{"formula": "H-terminated Si(001)-(2×1) except at the reaction site", "case": "reaction PHC(CH3)3* → PH2* + CH2C(CH3)2(g) (β-hydride elimination; the group's β H atom goes to the P atom that bore the alkyl) at the two atoms of one dimer (Si-PHC(CH3)3 and Si-H), 2.36 nm² simulation cell", "xc": "r2SCAN+rVV10", "H-P bond length of the newly formed bond in the product [angstrom]": 1.42}